{"compound": "F2 on W(110) bearing a (2×1) half layer of O at threefold sites", "system": "coverage 0.88 per nm², reacted: split into 2 × F (on W), 1 F-F bond opened", "method": "vdW-DF2", "shortest F_ads–W_surf bond distance [Å]": 2.17}